Calculated properties

formula; space group; method; result
BaHTe; R3m, #160; r²SCAN+rVV10; "electrons per atom (filled shells, Ba 5p) 6.0; band centre from the valence band top (filled shells, Ba 5p) -12.66 eV; electrons per atom (filled shells, H 1s) 1.0; band centre from the valence band top (filled shells, H 1s) -7.59 eV; electrons per atom (filled shells, Te 5s) 1.9; band centre from the valence band top (filled shells, Te 5s) -9.31 eV"
Y₂Ni₄CuSb₃; P4̄m2, #115; r²SCAN; "electrons per atom (filled shells, Sb 5s) 1.5; band centre from the Fermi level (filled shells, Sb 5s) -10.52 eV; electrons per atom (filled shells, Sb 5p) 3.8; band centre from the Fermi level (filled shells, Sb 5p) -4.06 eV"
Hg4TeS3; Pmn21; r²SCAN+rVV10; "electrons per atom (filled shells, S 3p) 5.0; band centre from the Fermi level (filled shells, S 3p) -2.95 eV"
PbZr₂O₂; I4/mmm, #139; r²SCAN; "electrons per atom (filled shells, O 2p) 4.9; band centre from the Fermi level (filled shells, O 2p) -6.59 eV"
La₄SiPSe₂; P2/m, #10; r²SCAN+rVV10; "electrons per atom (filled shells, La 5d) 2.0; electrons per atom (filled shells, La 4f) 0.2; band centre from the Fermi level (filled shells, La 4f) -2.10 eV; electrons per atom (filled shells, Si 3p) 3.0; band centre from the Fermi level (filled shells, Si 3p) -1.26 eV; electrons per atom (filled shells, P 3p) 3.8"
C₉H₁₇Cl₄N₃O₅Pt; P1̄, #2; r²SCAN+rVV10; "electrons per atom (filled shells, N 2p) 3.2; band centre from the valence band top (filled shells, N 2p) -6.14 eV; electrons per atom (filled shells, H 1s) 0.6; band centre from the valence band top (filled shells, H 1s) -5.79 eV; electrons per atom (filled shells, Pt 5d) 8.0; band centre from the valence band top (filled shells, Pt 5d) -3.35 eV"
CoSb₂O₄; P4₂/m, #84; r²SCAN+U; "electrons per atom (filled shells, Co 3d) 7.2; band centre from the valence band top (filled shells, Co 3d) -2.42 eV; electrons per atom (filled shells, Sb 5s) 1.5; band centre from the valence band top (filled shells, Sb 5s) -6.60 eV; electrons per atom (filled shells, Sb 5p) 1.6; band centre from the valence band top (filled shells, Sb 5p) -3.88 eV"
NbNiPt₆; Fmmm, #69; r²SCAN; "electrons per atom (filled shells, Nb 4d) 4.0; band centre from the Fermi level (filled shells, Nb 4d) -3.59 eV; electrons per atom (filled shells, Ni 3d) 8.8; band centre from the Fermi level (filled shells, Ni 3d) -1.89 eV; electrons per atom (filled shells, Pt 5d) 8.9; band centre from the Fermi level (filled shells, Pt 5d) -3.59 eV"
Sc₅MgZn₆; Immm, #71; r²SCAN; "electrons per atom (filled shells, Sc 3d) 2.2; band centre from the Fermi level (filled shells, Sc 3d) -1.58 eV; electrons per atom (filled shells, Zn 3d) 9.9; band centre from the Fermi level (filled shells, Zn 3d) -7.29 eV"
RbCrMoF6; C2/c; r²SCAN+U; "electrons per atom (filled shells, Rb 4p) 6.0; band centre from the valence band top (filled shells, Rb 4p) -10.75 eV; electrons per atom (filled shells, Cr 3d) 4.3; band centre from the valence band top (filled shells, Cr 3d) -1.67 eV; electrons per atom (filled shells, Mo 4d) 3.8; band centre from the valence band top (filled shells, Mo 4d) -4.09 eV"
Ca₅Rh₂Sb; I4/mcm, #140; r²SCAN; "electrons per atom (filled shells, Rh 4d) 9.0; band centre from the Fermi level (filled shells, Rh 4d) -1.78 eV; electrons per atom (filled shells, Sb 5s) 1.8; band centre from the Fermi level (filled shells, Sb 5s) -9.42 eV; electrons per atom (filled shells, Sb 5p) 4.8; band centre from the Fermi level (filled shells, Sb 5p) -2.55 eV"
Nb₄Ru₅In; P4/mmm, #123; r²SCAN; "electrons per atom (filled shells, Nb 4d) 4.0; band centre from the Fermi level (filled shells, Nb 4d) -3.52 eV; electrons per atom (filled shells, Ru 4d) 7.3; band centre from the Fermi level (filled shells, Ru 4d) -3.31 eV; electrons per atom (filled shells, In 5s) 1.0; band centre from the Fermi level (filled shells, In 5s) -7.16 eV"